First-principles data

Task: estimate the GW (G0W0@r²SCAN) result for Cs2Rb2AuIBr2 (Cmmm).
Answer: calculated bandgap 5.67 eV

Q: What does DFT-PBEsol give for tetragonal sodium tetrathiotantalate (I-42m)?
A: The calculated bandgap is 2.73 eV.

Task: estimate the DFT-HSE06 result for monoclinic ZnCdSn2P2As2 (C2).
Answer: calculated bandgap 0.88 eV

Q: What does DFT-r2SCAN give for NaCl-type tungsten mononitride?
A: The calculated bandgap is 0.00 eV.

Q: What does DFT-HSE06 give for tetragonal Ta8Co3Si (P422)?
A: The calculated bandgap is 0.00 eV.

Task: estimate the DFT-HSE06 result for CuZr3N (Pmmm).
Answer: calculated bandgap 0.00 eV

Q: What does DFT-PBEsol give for tetragonal In2Si (I4/mcm) (on the lattice of In2Al)?
A: The calculated bandgap is 0.00 eV.

Q: What does DFT (LDA) give for rhombohedral ZnAlPSe (R3m) (+1.6% biaxial strain in the (0001) plane)?
A: The calculated bandgap is 1.70 eV.

Task: estimate the BEEF-vdW result for tetragonal aluminum phosphide (P42/mnm) (+0.5% biaxial strain in the (100) plane).
Answer: calculated bandgap 1.96 eV
Measurements on unstrained AlP (zincblende, F-43m) find a band gap of 2.42 eV (300 K, indirect).

Q: What does HISS give for hexagonal magnesium cyanamide (P63/mmc) (+4.5% shear strain between [1-100] and [0001])?
A: The calculated bandgap is 5.66 eV.

Task: estimate the DSH result for Pb4SnTe5 (I4/mmm).
Answer: calculated bandgap 0.67 eV
In the lab, Pb0.8Sn0.2Te (alloy, Fm-3m) shows a band gap of 0.21 eV (300 K, p-type, electrolyte contact, near-surface region, capacitance-voltage extrapolation).

Q: What does DFT-HSE06 give for Li2CrInO4 (C2/m)?
A: The calculated bandgap is 4.10 eV.

Task: estimate the evGW0@r²SCAN result for rhombohedral KMg4Sb3 (R-3m) (+1% biaxial strain in the (0001) plane).
Answer: calculated bandgap 1.47 eV

Q: What does DFT-HSE06 give for tetragonal KBrF (I4/mmm)?
A: The calculated bandgap is 3.33 eV.

Task: estimate the PBE0-1/3 result for orthorhombic ZrGe2C3 (Imm2).
Answer: calculated bandgap 2.77 eV

Task: estimate the DFT-HSE06 result for GaBP2 (P3m1).
Answer: calculated bandgap 0.84 eV